DFT results

r2SCAN meta-GGA predicts that Pt₉Nb₂Sc (space group P4/mmm, #123) has a total DOS at the Fermi energy calculated with SOC of 0.67 per eV per atom and a SOC-corrected cohesive energy of 6.03 eV atom⁻¹.
r2SCAN+rVV10 predicts that NbS₂ (space group Cmcm, #63) has a ⟨q_Bader⟩(Nb) of 1.73 e and a ⟨q_Bader⟩(S) of -0.87 e.
r2SCAN meta-GGA predicts that Ti₂PuLi₃S₆ (space group C2/m, #12) has a titanium electric field gradient (V_zz) of 4.12 ×10²¹ V/m², an asymmetry parameter of the electric field gradient at Ti of 0.01, an abs(C_Q) for Ti of 24.6 MHz and a maximum titanium nuclear quadrupole resonance (NQR) frequency of 5.27 MHz.
r2SCAN meta-GGA gives Rh₃NiTi₄ (space group P4/mmm, #123) an interband contribution to ε_2 at 0.5 eV of 63, an interband contribution to ε_2 at 0.75 eV of 35, an interband contribution to ε_2 at 1 eV of 28, an interband contribution to ε_2 at 1.25 eV of 28, an interband contribution to ε_2 at 1.5 eV of 24 and an interband contribution to ε_2 at 2 eV of 14.
r2SCAN meta-GGA predicts that Au₂ZrY (space group Amm2, #38) has a plasma energy of 3.27 eV, a root-mean-square Fermi velocity of 3.55 ×10⁵ m/s, an electrical resistivity times electron MFP of 17.8 ×10⁻¹⁶ Ω m², a min. plasma freq. of 2.06 eV, a plasma frequency along the direction where it is highest of 4.39 eV and a ρλ product along the best axis of 10.0 ×10⁻¹⁶ Ω m².
r2SCAN meta-GGA predicts that AlSr₂O₃F (space group P4/nmm, #129) has a conduction-band effective mass parallel to the ab plane of 0.51 m0 and a conduction-band effective mass along c of 0.82 m0.
r2SCAN+rVV10 gives NpRb₃Cs₂S₆ (space group C2/m, #12) a 5p-projected electron count per Cs site in the occupied bands of 6.0, a VBM-referenced center of mass of the occupied Cs 5p partial DOS of -7.68 eV, a 4p-projected electron count per Rb site in the occupied bands of 6.0, a VBM-referenced center of mass of the occupied Rb 4p partial DOS of -10.54 eV, a 6d-projected electron count per Np site in the occupied bands of 3.0 and a 5f-projected electron count per Np site in the occupied bands of 3.9.
r2SCAN meta-GGA predicts that AuZr₄Ge (space group P4/mcc, #124) has a zirconium electric field gradient (V_zz) of 6.00 ×10²¹ V/m², an asymmetry parameter of the electric field gradient at Zr of 0.17, an abs(C_Q) for Zr of 25.5 MHz, a maximum zirconium nuclear quadrupole resonance (NQR) frequency of 7.62 MHz, a germanium electric field gradient (V_zz) of 13.7 ×10²¹ V/m² and an asymmetry parameter of the electric field gradient at Ge of 0.00.
r2SCAN meta-GGA predicts that Sc4CoNi2Cu (space group R-3m) has an elastic constant C11 of 177 GPa, an elastic constant C12 of 68.8 GPa, an elastic constant C13 of 67.9 GPa, an elastic constant C33 of 177 GPa, an elastic constant C44 of 54.5 GPa and an elastic constant C14 of -0.9 GPa.
r2SCAN meta-GGA predicts that dolomite-type BaTiB₂O₆ has a K_0 of 106 GPa.
r2SCAN meta-GGA predicts that CuMg3Sn2S8 (space group Imm2) has a Cu 3d contribution to N(E_F) in states per eV per Cu atom of 1.43, a Sn 5s contribution to N(E_F) in states per eV per Sn atom of 0.009, a Sn 5p contribution to N(E_F) in states per eV per Sn atom of 0.015 and a S 3p contribution to N(E_F) in states per eV per S atom of 0.42.
r2SCAN+rVV10 gives AgTe₂Se₃ (space group I4/mmm, #139) a volume-specific absorption cross-section σ_abs/V of a small sphere in H₂O (400–700 nm) of 7.4 μm²/μm³ and a volume-specific absorption cross-section σ_abs/V of a small sphere in H₂O (700–1350 nm) of 2.4 μm²/μm³.
r2SCAN meta-GGA predicts that TlS2AtO8 (space group C2/m) has an astatine electric field gradient (V_zz) of -490 ×10²¹ V/m² and an asymmetry parameter of the electric field gradient at At of 0.07.
r2SCAN+rVV10 predicts that Zn₃CaSb₃ (space group P6₃/m, #176) has an interband contribution to ε_2 at 0.5 eV of 18, an interband contribution to ε_2 at 0.75 eV of 9.7, an interband contribution to ε_2 at 1 eV of 8.3, an interband contribution to ε_2 at 1.25 eV of 7.0, an interband contribution to ε_2 at 1.5 eV of 7.7 and an interband contribution to ε_2 at 2 eV of 6.0.
r2SCAN+rVV10 predicts that Gd₂SbI₂ (space group P-3m1, #164) has a gadolinium electric field gradient (V_zz) of -0.43 ×10²¹ V/m², an asymmetry parameter of the electric field gradient at Gd of 0.00, an abs(C_Q) for Gd of 13.2 MHz, a maximum gadolinium nuclear quadrupole resonance (NQR) frequency of 6.59 MHz, an antimony electric field gradient (V_zz) of 1.06 ×10²¹ V/m² and an asymmetry parameter of the electric field gradient at Sb of 0.00.
r2SCAN+U+rVV10 gives CuAgRb₂Br₄Cl₂ (space group I4/mmm, #139) a reflectance at a wavelength of 450 nm of 6 %, a reflectance at a wavelength of 550 nm of 14 %, a reflectance at a wavelength of 633 nm of 16 % and a reflectance at a wavelength of 650 nm of 20 %.
r2SCAN meta-GGA gives Al₂AuPd₂ (space group P4/mbm, #127) an abs(C_Q) for Al of 8.72 MHz and a maximum aluminum nuclear quadrupole resonance (NQR) frequency of 2.37 MHz.
r2SCAN with spin–orbit coupling gives C₁₁H₁₉NO₆ (space group P-1, #2) a valence-band spin-splitting energy of 0.00 meV, a valence-band spin-splitting coefficient α of 0.00 eV Å, a magnitude of the conduction-band spin splitting of 0.00 meV and a CB spin-splitting coefficient α of 0.00 eV Å.
r2SCAN+U predicts that MoPr₃O₇ (space group P2₁2₁2₁, #19) has an E_form of -3.23 eV atom⁻¹.
r2SCAN+rVV10 gives HfRb₂Se₃ (space group Cmcm, #63) a distance to the convex hull of 0.0 meV atom⁻¹, an atomization energy per atom of 4.31 eV atom⁻¹, a D_calc of 4.84 g/cm³ and an E_form (SOC) of -1.567 eV atom⁻¹.
r2SCAN meta-GGA gives GaCu₂Ti₃ (space group P4/mmm, #123) a volume-specific absorption cross-section σ_abs/V of a small sphere in H₂O (400–700 nm) of 16 μm²/μm³ and a volume-specific absorption cross-section σ_abs/V of a small sphere in H₂O (700–1350 nm) of 6.4 μm²/μm³.
r2SCAN+rVV10 predicts that C₁₂H₁₂CoN₄O₄ (space group C2/c, #15) has a ⟨q_Bader⟩(Co) of 1.38 e, a ⟨q_Bader⟩(C) of 0.54 e and a ⟨q_Bader⟩(H) of 0.21 e.
r2SCAN meta-GGA predicts that AlCo₂Gd₂ (space group Immm, #71) has an unscreened free-carrier plasma energy ħω_p of 3.54 eV, a smallest eigenvalue of the unscreened plasma frequency tensor of 2.69 eV, a lowest plasmon energy of 13.92 eV, a quasi-static Q_LSPR (−ε_1/ε_2) at 633 nm of 0.05, a fraction of incident sunlight absorbed by an opaque specimen of 42 % and a daylight transmittance of a 10 nm film of 24 %.
r2SCAN meta-GGA gives La3Mg3Pt2Cu (space group P-62m) a 5d-projected electron count per La site in the occupied bands of 2.5, a lanthanum 5d band centre (filled states only, Fermi level at zero) of -2.19 eV, a 4f-projected electron count per La site in the occupied bands of 0.2, a lanthanum 4f band centre (filled states only, Fermi level at zero) of -1.96 eV, a 5d-projected electron count per Pt site in the occupied bands of 9.0 and a platinum 5d band centre (filled states only, Fermi level at zero) of -3.41 eV.